Computed values

Crystal, Case, Method, Average in-plane Young's modulus of the sheet [N/m]
Ga₂Si₂P₃Br₃, two-dimensional (2D) nanosheet, PBEsol, 64.30
In₂TeSe, two-dimensional (2D) nanosheet, PBEsol, 45.87
InB3N2P2, sheet, r2SCAN, 90.40
ScTeCl, sheet, PET-OMat-S (machine-learned potential), 37.80